When an additional O atom in a-Ta36Si14N50 (mean over cells, most stable site half filled in equilibrium with ideal triplet O2 gas) is calculated with RPBE on rescaled r2SCAN geometries (remark: not checked against measurements; the glass itself settled at a site, which makes this unsure; a cell of the glass isn't fully settled; a learned potential made the glass), the lg(p_gas/bar) at 25 °C is -105.6, the lg(p_gas/bar) at 100 °C is -82.4 and the lg(p_gas/bar) at 400 °C is -41.4.
We ran RPBE on rescaled r2SCAN geometries on an additional F atom in a-Ti42Si8N50 (averaged over cells, 50% occupancy of the most stable site in equilibrium with ideal F2 gas) (remark: not checked against measurements; a most stable site has a host atom moved to another place, and a lower one may have been missed; a learned potential made the glass) and found that its lg(p_gas/bar) at 25 °C is -126.2, its lg(p_gas/bar) at 100 °C is -99.1 and its lg(p_gas/bar) at 400 °C is -51.3.